Calculated properties

| crystal | space group | theory | result |
|---|---|---|---|
| cubic AuBa4Se3 | Pm-3m | r2SCAN+rVV10 | volume per atom 36 Å^3/atom |
| Sr2SbAs2 | P4/mbm | r2SCAN+rVV10 | absorptive part of the interband relative permittivity at 0.5 eV 26; absorptive part of the interband relative permittivity at 0.75 eV 24; absorptive part of the interband relative permittivity at 1 eV 31; absorptive part of the interband relative permittivity at 1.25 eV 36; absorptive part of the interband relative permittivity at 1.5 eV 23; absorptive part of the interband relative permittivity at 2 eV 15 |